{"compound": "W(110) (clean surface)", "system": "surface W atom (bonded to 10 W, and to Cl of the adsorbate; 0.1 Å above the adsorbate-free surface's top heavy atom; one of 4 alike) beside intact adsorbed TaCl5, adsorption density 0.88 nm⁻²", "method": "r2SCAN+rVV10", "remark": "partly dissociated, with a bond stretched by over 18%; at best metastable, as a reacted form is lower", "shortest bond length W-W [Å]": 2.70, "longest bond length W-W [Å]": 3.20, "bond length W-Cl (to the adsorbate) [Å]": 2.57}
{"compound": "amorphous phase of In-Ga-Zn-O with 3:1:1 cation stoichiometry", "system": "In atom (bonded to 6 O at 2.08 to 2.32 Å) (the 2nd highest in coupling of 3 such), no defects, quench #5", "method": "r²SCAN", "remark": "such values missed their lab check, which had only other elements; a learned potential made the glass", "quadrupole coupling C_Q of ¹¹⁵In [MHz]": -203, "field-gradient asymmetry η": 0.78}
{"compound": "cubic Y2O3", "system": "Fe on the Y site (FeY), Y site, CN = 6 (O), d_avg = 2.28 Å, M = 4 μB (q = +1), 5 μB (q = 0)", "method": "HSE", "remark": "the host also self-traps holes; such barriers missed their lab check, and real ones can be far lower", "classical capture barrier from the configuration-coordinate curves (hole capture at charge 0) [eV]": 0.01, "Marcus capture barrier (hole capture at charge 0) [eV]": 0.02}
{"compound": "TiC", "space_group": "Fm-3m, no. 225", "system": "Cd diffusion by exchange with a vacancy, on the C sublattice, in a pair with one C vacancy", "method": "RPBE on r2SCAN geometries", "remark": "not checked against measurements; activation energies built on it missed their lab check", "migration barrier (in all three dimensions) [eV]": 2.92, "top of the highest hop in which the guest moves (above the lowest guest-vacancy pair) [eV]": 1.88}
{"compound": "TaN", "space_group": "P-62m", "system": "dissolved Ti, rich limits set by the pure elements or spontaneous vacancies, ignoring other compounds", "method": "PBEsol on r2SCAN geometries", "remark": "not checked against measurements; may not be converged with the cell's size; this route is in doubt", "equilibrium activation energy of diffusion as an interstitial, from its most stable site (Ta-rich) [eV]": 10.52, "equilibrium activation energy of diffusion as an interstitial, from its most stable site (N-rich) [eV]": 13.21}
{"compound": "β-Ga2O3", "space_group": "C2/m", "system": "Al on Ga's site next to Zn on Ga's site, charge 0, spin 1/2, on the Ga site with 4 O at a mean 1.84 Å and the Ga site with 6 O at a mean 2.00 Å, about C1 symmetry, nucleus: Zn with 4 O at 1.89 to 2.03 Å, part of the defect, 2.03 Å from the atom with the most spin", "method": "HSE", "quadrupole coupling eQVzz/h of ⁶⁷Zn [MHz]": 27.9, "field-gradient asymmetry η": 0.45, "net spin on the atom (in its Voronoi cell) [electrons]": 0.003, "net s spin on the atom (in its PAW sphere) [electrons]": -0.003, "net p spin on the atom (in its PAW sphere) [electrons]": -0.005, "net d spin on the atom (in its PAW sphere) [electrons]": 0.011}
{"compound": "SiBrI3 on Si-terminated Mo5Si3(110)", "method": "RPBE//rev-vdW-DF2", "remark": "the same calculation in rev-vdW-DF2 missed its lab check on binding energies", "harmonic free energy of adsorption at 10 Pa (200 °C) [eV]": 0.73, "harmonic free energy of adsorption at 10 Pa (300 °C) [eV]": 1.00, "harmonic free energy of adsorption at 10 Pa (400 °C) [eV]": 1.28}
{"compound": "bare Cu2O(111) surface", "system": "C atom (in C8H21N2Si; bonded to 3 H and C, and to Cu of the surface) of reacted SiH2(NHtBu)2 (split into C8H21N2Si (on Cu and O) and OH (with O from the slab, with no bond to the surface)), adsorption density 0.81 nm⁻²", "method": "PBEsol ΔSCF on r2SCAN+rVV10 geometries", "remark": "its lab check passed, but had no case like this; another termination may be more stable; the surface is metastable, as it has a lower form; includes a rearrangement of the slab; other products may be lower", "core-level C 1s binding energy (from the vacuum level of the adsorbate-free surface, calibrated to one measured line) [eV]": 290.00}